Simulation summary

According to DFT-LDA, PdAlSn (F-43m) (remark: doubtful: it includes the strain energy of another functional's geometry) has an energy of mixing from PdAl2 and PdSn2 in the Fm-3m structure of 0.575 meV/atom.
According to HSE06 hybrid DFT, tetragonal silver gallium sulfide (uniaxial [110] strain of +2.4%, laterally clamped) has a mean distance to the nearest neighbour of 2.372 Å, a shortest distance from S to its first shell of neighbours of 2.301 Å and a longest distance from S to its first shell of neighbours of 2.614 Å.
According to r2SCAN meta-GGA, Ru5Ni (P-6m2) has a density of 11.92 g/cm³, a mean distance to the nearest neighbour of 2.588 Å, a lattice constant a of 2.689 Å, a lattice constant c of 12.54 Å and a mean distance from the Ni site to its 12 nearest neighbours of 2.624 Å.
At the GGA-PBEsol level, Ag4In (C2/m) (remark: without LO-TO splitting) shows a highest zone-center phonon of 149 cm-1.
According to PET-OMat-S (machine-learned potential), Cu2In (Fd-3m) has a volume of 15.1 Å³/atom.
According to GGA-PBEsol, WPt2 (Immm) (+2% biaxial strain in the (001) plane) has a density of states within about 0.2 eV of the Fermi level of 0.565 states/eV per atom, a mean Fermi velocity of 5.510 10⁵ m/s, an energy relative to the unstrained cell of 22.76 meV/atom and a mean in-plane stress, positive in tension of 11.74 GPa.
According to r2SCAN meta-GGA, BaV2F6 (P-31m) (remark: not the ground state) has a magnetic moment of 0.67 μB/atom.
According to r2SCAN meta-GGA, ZrAuCu (I4mm) has a volume of 17.1 Å³/atom.
According to DFT-LDA, AlRhF6 (R-3) has a shear modulus (Hill average) of 49.52 GPa, a Young's modulus (Hill average) of 118.0 GPa, a highest zone-centre vibration of the computed cell of 659.6 cm⁻¹, an energy of mixing from RhF3 and AlF3 in the R-3c structure of 52.86 meV/atom, a Poisson's ratio (Hill average) of 0.192 and a longitudinal speed of sound in a polycrystal of 5.188 km/s.
At the MACE-MPA-0 (machine-learned potential) level, FeRhCoSi (F-43m) (-2% uniaxial strain parallel to [001]) shows a lowest optical phonon at the zone centre (negative if imaginary) of 179.9 cm⁻¹.
According to r2SCAN meta-GGA, MgCdHgCuO4 (Cm) has a mean distance from the Cu site to its 4 nearest neighbours of 1.942 Å.
At the HSE06 hybrid DFT level, BaSrB2S5 (P1) (remark: doubtful: it includes the strain energy of another functional's geometry) shows an energy of mixing from Sr2B2S5 and Ba2B2S5 in the P1 structure of 17.81 meV/atom.
At the GLLB-SC level, BaYSe2F (P4/mmm) shows a hole mass (harmonic mean over directions) of 0.526 m_e.
According to r2SCAN meta-GGA, Cs2AuP (Cmcm) has an electron effective mass of 0.41 m_e.
At the HSE06 hybrid DFT level, Al7P2Sb5 (R3m) shows a calculated smallest direct gap of 0.918 eV.
According to r2SCAN meta-GGA, Mg3PCl3 (Pm) has an electron effective mass of 0.36 m_e.